Computed values

Phosphorus at an interstitial site (P_i) in MgO (charge -1) was studied in r²SCAN, where its distance from P to O (the nearest O) equals 1.64 Å, its stretching force constant between P and O (the nearest O) equals 28.9 eV/Å², its distance from P to Mg (the 3 nearest Mg) equals 2.23 Å and its stretching force constant between P and Mg (the 3 nearest Mg) equals 12.9 eV/Å².